Computed values

compound  space group  case  method  result
tetragonal calcium titanium oxide perovskite  -  neutral O vacancy (V_O)  r²SCAN  net magnetic moment of the vacancy supercell relative to the pristine supercell 0.00 Bohr magnetons
BeHg3Te4  P-43m, cubic  -  r²SCAN  formation energy of the most stable exchange antisite pair 0.04 eV